Computed values

Compound	Space group	System	Method	Result
hexagonal MgZrS₂	No. 194	on the lattice of MgZrSe2	SOGGA11	second-order elastic constant C33 129.0 GPa; second-order elastic constant C44 33.97 GPa; ν_VRH 0.199; speed of sound (longitudinal, polycrystalline) 5.374 km/s; polycrystalline transverse sound velocity 3.296 km/s; Debye temperature from elastic wave velocities 397.4 K
trigonal Pt₃CuAl₂	No. 156	-	hybrid DFT (HSE06)	second-order elastic constant C33 315.9 GPa; second-order elastic constant C44 54.13 GPa; ν_VRH 0.368; speed of sound (longitudinal, polycrystalline) 4.223 km/s; polycrystalline transverse sound velocity 1.929 km/s; Debye temperature from elastic wave velocities 265.2 K
tetragonal Ge₉Si	No. 82	-	GFN1-xTB (tight binding)	second-order elastic constant C33 104.2 GPa; second-order elastic constant C44 40.18 GPa; ν_VRH 0.286; empirical-model Hv 5.154 GPa; speed of sound (longitudinal, polycrystalline) 4.923 km/s; polycrystalline transverse sound velocity 2.696 km/s
tetragonal RuRhCo₂Al₄	No. 139	-	BEEF-vdW	second-order elastic constant C33 333.3 GPa; second-order elastic constant C44 125.5 GPa; ν_VRH 0.237; speed of sound (longitudinal, polycrystalline) 6.969 km/s; polycrystalline transverse sound velocity 4.091 km/s; Debye temperature from elastic wave velocities 579.2 K
HfSe2	R-3m	-	r2SCAN+D3(BJ)	second-order elastic constant C33 34.50 GPa; second-order elastic constant C44 4.43 GPa; ν_VRH 0.270
trigonal MgSnF₆	No. 149	-	hybrid DFT (HSE06)	second-order elastic constant C33 114.3 GPa; second-order elastic constant C44 51.82 GPa; ν_VRH 0.205; speed of sound (longitudinal, polycrystalline) 4.808 km/s; polycrystalline transverse sound velocity 2.928 km/s; Debye temperature from elastic wave velocities 411.5 K
tetragonal BiSeO	No. 139	-	DFT (PBEsol)	second-order elastic constant C33 114.5 GPa; second-order elastic constant C44 5.30 GPa; ν_VRH 0.382
trigonal Nb₁₀Si₇	No. 162	-	DFT (r2SCAN)	second-order elastic constant C33 366.1 GPa; second-order elastic constant C44 97.67 GPa; ν_VRH 0.255; speed of sound (longitudinal, polycrystalline) 7.151 km/s; polycrystalline transverse sound velocity 4.099 km/s; Debye temperature from elastic wave velocities 538.2 K
tetragonal BaLuTe₂F	No. 123	-	hybrid DFT (HSE06)	second-order elastic constant C33 137.1 GPa; second-order elastic constant C44 18.42 GPa; ν_VRH 0.252; speed of sound (longitudinal, polycrystalline) 3.741 km/s; polycrystalline transverse sound velocity 2.155 km/s; Debye temperature from elastic wave velocities 227.4 K
tetragonal Ba₅As₂OSe	No. 123	-	hybrid DFT (HSE06)	second-order elastic constant C33 73.58 GPa; second-order elastic constant C44 19.98 GPa; ν_VRH 0.253; speed of sound (longitudinal, polycrystalline) 3.748 km/s; polycrystalline transverse sound velocity 2.155 km/s; Debye temperature from elastic wave velocities 218.9 K
tetragonal Ti₂SiSbTe₂	No. 115	-	rVV10	second-order elastic constant C33 111.4 GPa; second-order elastic constant C44 48.45 GPa; ν_VRH 0.268
Ta3MoW2C3	P3m1	-	DFT (r2SCAN)	second-order elastic constant C33 535.5 GPa; second-order elastic constant C44 153.6 GPa; ν_VRH 0.267; speed of sound (longitudinal, polycrystalline) 5.893 km/s; polycrystalline transverse sound velocity 3.323 km/s; Debye temperature from elastic wave velocities 466.8 K
rhombohedral AlBi₂Se₄	No. 166	on the lattice of InBi2Se4	rVV10	second-order elastic constant C33 28.70 GPa; second-order elastic constant C44 13.87 GPa; ν_VRH 0.275
ScSCl	R3m	-	rev-vdW-DF2	second-order elastic constant C33 22.89 GPa; second-order elastic constant C44 4.32 GPa; ν_VRH 0.345
hexagonal NbNi₇	No. 187	-	DFT (r2SCAN)	second-order elastic constant C33 396.7 GPa; second-order elastic constant C44 65.88 GPa; ν_VRH 0.338; speed of sound (longitudinal, polycrystalline) 6.004 km/s; polycrystalline transverse sound velocity 2.968 km/s; Debye temperature from elastic wave velocities 442.7 K
delafossite YCuO₂	No. 166	-	hybrid DFT (HSE06)	second-order elastic constant C33 284.8 GPa; second-order elastic constant C44 16.28 GPa; ν_VRH 0.359
hexagonal ZrW₂	No. 194	-	hybrid DFT (HSE06)	second-order elastic constant C33 361.4 GPa; second-order elastic constant C44 80.45 GPa; ν_VRH 0.315; speed of sound (longitudinal, polycrystalline) 5.098 km/s; polycrystalline transverse sound velocity 2.651 km/s; Debye temperature from elastic wave velocities 334.4 K
Li2NbF6	P-31m	-	WC	second-order elastic constant C33 105.4 GPa; second-order elastic constant C44 46.13 GPa; ν_VRH 0.253; speed of sound (longitudinal, polycrystalline) 5.275 km/s; polycrystalline transverse sound velocity 3.032 km/s; Debye temperature from elastic wave velocities 451.8 K
tetragonal LaPd₆Pb	No. 123	-	DFT (r2SCAN)	second-order elastic constant C33 179.5 GPa; second-order elastic constant C44 56.13 GPa; ν_VRH 0.343; speed of sound (longitudinal, polycrystalline) 4.077 km/s; polycrystalline transverse sound velocity 1.991 km/s; Debye temperature from elastic wave velocities 255.0 K
hexagonal Zr₆PdSe₂	No. 189	-	DFT (r2SCAN)	second-order elastic constant C33 190.3 GPa; second-order elastic constant C44 67.44 GPa; ν_VRH 0.292; speed of sound (longitudinal, polycrystalline) 5.281 km/s; polycrystalline transverse sound velocity 2.861 km/s; Debye temperature from elastic wave velocities 349.4 K
rhombohedral PdPbF₆	No. 166	-	DFT (PBEsol)	second-order elastic constant C33 148.0 GPa; second-order elastic constant C44 25.26 GPa; ν_VRH 0.372; speed of sound (longitudinal, polycrystalline) 3.647 km/s; polycrystalline transverse sound velocity 1.645 km/s; Debye temperature from elastic wave velocities 233.4 K
tetragonal MgGeAs₂	No. 122	at 0.5 GPa	DFT (r2SCAN)	second-order elastic constant C33 76.18 GPa; second-order elastic constant C44 42.31 GPa; ν_VRH 0.297; speed of sound (longitudinal, polycrystalline) 4.925 km/s; polycrystalline transverse sound velocity 2.647 km/s; Debye temperature from elastic wave velocities 303.1 K
tetragonal Nb₃Ru₄Ti	No. 139	-	HISS	second-order elastic constant C33 369.9 GPa; second-order elastic constant C44 96.13 GPa; ν_VRH 0.323; speed of sound (longitudinal, polycrystalline) 6.412 km/s; polycrystalline transverse sound velocity 3.277 km/s; Debye temperature from elastic wave velocities 441.8 K
tetragonal ZrAgSi₂	No. 129	-	DFT (PBEsol)	second-order elastic constant C33 185.0 GPa; second-order elastic constant C44 86.51 GPa; ν_VRH 0.252; speed of sound (longitudinal, polycrystalline) 6.091 km/s; polycrystalline transverse sound velocity 3.510 km/s; Debye temperature from elastic wave velocities 455.4 K